Computed values

1. Pt₂Au₉Mn (P4/mmm): PET-OMat-S (machine-learned potential) (remark: without LO-TO splitting) top zone-centre optical mode 156 cm^-1
2. In₃KRb₂Sb₂ (R-3m): MACE-MPA-0 (machine-learned potential) E_f -0.15 eV per atom
3. AlW₂NbC₂ (P6₃/mmc), keeping the ZrW₂AlC₂ lattice: HSE06 computed energy gap 0.00 eV
4. AlGaPAs (Pmm2): PBEsol static dielectric constant ε0 12.5
5. C₁₈H₁₄O₂Se₂ (P-1), keeping the C₁₈H₁₄O₂S₂ lattice: r²SCAN+rVV10 directionally averaged hole effective mass (harmonic mean) 1.339 m₀
6. PtSnMoS₆ (P3m1): HSE06 computed energy gap 0.00 eV
7. CuPt₄Ni₄ (I4/mmm), +3% (110) biaxial strain, out-of-plane dimension fixed: PBEsol net magnetic moment μ 0.44 Bohr magnetons per atom
8. C10H6Cl2N2O4 (P-1), +2% biaxial strain in the (001) plane, other dimensions held: HSE06+D3(BJ) computed minimum direct band gap 2.470 eV, strain energy per atom 0.567 meV per atom, direction-averaged in-plane stress σip (positive for tension) 0.355 GPa